Simulation summary

Compound	Case	Method	Remark	Result
α-cristobalite SiO2(101) with 4.9 OCH3 per nm²	reaction aniline → NHPh* + H* (by N-H scission, opening one of the surface's Si-O bonds), 1.63 nm² cell	r²SCAN+rVV10	not checked against measurements	reaction energy (from the separated reactants to the adsorbed products) 0.84 eV
clean W(110)	reaction MoCl5 → MoCl4* + Cl* at a full inhibitor layer of tris(dimethylamino)(methyl)silane (bound by SiMe(NMe2)3 → SiC5H15N2* + C2H6N*; 1.3 per nm²), less one molecule per cell,, lateral cell area: 1.48 nm²	rev-vdW-DF2//r²SCAN+rVV10	not checked against measurements; other bonds change too	reaction energy (from the separated reactants to the adsorbed products) -6.56 eV
reaction Ir(EtCp)(cod)* → Ir(cyclo[CH2CH2CHCHCH2CHCHCH])(EtCp)* + H* on Al/Ir-terminated IrAl(110)	cod: 1,5-cyclooctadiene	r²SCAN+rVV10//rev-vdW-DF2	this method puts whole depositions too far uphill	reaction energy (each species adsorbed separately) -1.84 eV
bond-breaking step HCOOH* → HCOO* + H* on fluorine-precovered molybdenum (110), 7.1 F nm⁻²	simulation cell of 1.12 nm² in the surface plane	rev-vdW-DF2	not checked against measurements; the layer rearranges into a higher form than its reference, and a lower one may exist	reaction energy (each species adsorbed separately) -0.82 eV
CH$_3$(ads) → CH$_2$(ads) + H(ads) on the Ru(0001) surface	-	r²SCAN+rVV10//rev-vdW-DF2	not checked against measurements	reaction energy (each species adsorbed separately) -0.24 eV
the reaction Ti(CH3CH(CH3)O)4* → Ti(CH3CH(CH3)O)3* + CH3CH(CH3)O* on Si-terminated C54-TiSi2(111)	-	RPBE//rev-vdW-DF2	this method puts whole depositions too far uphill	reaction energy (each species adsorbed separately) -0.41 eV
AlBr$_2$Cl* dissociation to AlBrCl* + Br* on the (110) face of the γ phase of TiAl, Al-terminated	-	r²SCAN+rVV10//rev-vdW-DF2	this method puts whole depositions too far uphill; the slab's lower magnetic state isn't used	reaction energy (each species adsorbed separately) 0.11 eV
CH$_3$C(CH$_2$)(CH$_3$)NH$_2$(ads) → CH$_3$C(CH)(CH$_3$)NH$_2$(ads) + H(ads) on the Rh(111) surface	-	RPBE//rev-vdW-DF2	not checked against measurements	reaction energy (each species adsorbed separately) -0.12 eV
dimer-reconstructed Si(100)-(2×1) surface with each dimer atom capped by one F	etch step (*Si)2(*SiF)Si• + BCl3(g) → (*Si)2(*SiF)SiCl + BCl2(g) (the dangling bond taking Cl from BCl3), lateral cell area of 1.18 nm²	r²SCAN+rVV10	not checked against measurements	reaction energy (from the separated reactants to the separated products) 0.89 eV
breakdown of CH$_3$NC(CH$_3$)(O)NCH$_3$ already adsorbed on nickel (111) into CH$_3$NC(CH$_3$)O* and CH$_3$N*	-	r²SCAN+rVV10//rev-vdW-DF2	not checked against measurements	reaction energy (each species adsorbed separately) -1.61 eV
bond scission in Si$_3$H$_8$* giving SiH$_3$SiHSiH$_3$* + H* on Si-terminated tetragonal MoSi$_2$(112) after adsorption of an additional 16.9 Si atoms nm⁻²	simulation cell of 1.24 nm² in the surface plane	optB88-vdW//rev-vdW-DF2	not checked against measurements; the surface itself rearranges; the layer rearranges into a lower form than its reference; the layer has a lower arrangement that the search missed	reaction energy (each species adsorbed separately) -1.37 eV
elementary step SiBrI$_2$* + * → SiI$_2$* + Br* on Mo$_3$Si(110) with Si termination	-	RPBE//rev-vdW-DF2	not checked against measurements	reaction energy (each species adsorbed separately) 0.23 eV
reaction (MeCp)* → cyclo[C(CH2)CHCHCHCH]* + H* on Si-terminated PtSi(011) (axes b < a < c)	-	optB88-vdW//rev-vdW-DF2	not checked against measurements	reaction energy (each species adsorbed separately) -0.75 eV
H atom transfer from adsorbed CH$_2$NH to the Si-terminated (112) surface of tetragonal WSi$_2$, leaving CHNH*	-	r²SCAN+rVV10//rev-vdW-DF2	not checked against measurements	reaction energy (each species adsorbed separately) 0.21 eV
cyclo[CH(SiCl$_2$)CHCHCHCH]* → cyclo[CH(SiCl)CHCHCHCH]* + Cl* on Co/Si-terminated CoSi$_2$(110)	-	r²SCAN+rVV10//rev-vdW-DF2	not checked against measurements	reaction energy (each species adsorbed separately) 0.13 eV
surface reaction Al(C$_2$H$_5$)$_3$_ads → Al(C$_2$H$_5$)$_2$_ads + C$_2$H$_5$_ads at the Al/Ni-terminated (110) surface of NiAl	-	optB88-vdW//rev-vdW-DF2	this method puts whole depositions too far uphill	reaction energy (each species adsorbed separately) -0.11 eV
elementary step SiBr$_2$Cl$_2$* + * → SiBr$_2$Cl* + Cl* on Mo$_5$Si$_3$(110) with Si termination	-	optB88-vdW//rev-vdW-DF2	not checked against measurements	reaction energy (each species adsorbed separately) -1.60 eV
the reaction CHCHCHCHC* → CHCHCHC* + CH* on Ir(111)	-	rev-vdW-DF2	not checked against measurements	reaction energy (each species adsorbed separately) -0.05 eV
the reaction CH3NC* + O* → CH2NC* + OH* on Co(0001)	-	RPBE//rev-vdW-DF2	not checked against measurements	reaction energy (each species adsorbed separately) 0.84 eV
bare TiN(100) slab	reaction WF6 → WF5* + F* at a full inhibitor layer of acetylacetone (enol) (bound by Hacac → C5H7O2* + ½ H2; 3.4 per nm²), less one molecule per cell,, lateral cell area: 1.78 nm²	r²SCAN+rVV10	not checked against measurements	reaction energy (from the separated reactants to the adsorbed products) -3.78 eV
decomposition of surface-bound SiCl$_3$ to SiCl$_2$* and Cl* on Ru/Si-terminated CsCl-type RuSi (110)	-	RPBE//rev-vdW-DF2	not checked against measurements	reaction energy (each species adsorbed separately) 0.43 eV
bond scission in adsorbed SiFI yielding SiF* + I* on the Ni/Si termination of NiSi(010) (Miller indices for b < a < c)	-	optB88-vdW//rev-vdW-DF2	not checked against measurements	reaction energy (each species adsorbed separately) -0.29 eV
surface reaction Co(CH$_2$CHCH$_2$)_ads → Co(CH$_2$CHCH)_ads + H_ads on CoSi(100), Co/Si termination	-	optB88-vdW//rev-vdW-DF2	this method puts whole depositions too far uphill	reaction energy (each species adsorbed separately) 0.52 eV
amorphous HfO2 with 6.7 OH per nm²	reaction benzaldehyde → benzaldehyde* (bound by its C and its O), 1.19 nm² cell	r²SCAN+rVV10	not checked against measurements; one patch of a glass that a learned potential made	reaction energy (from the separated reactants to the adsorbed products) -0.89 eV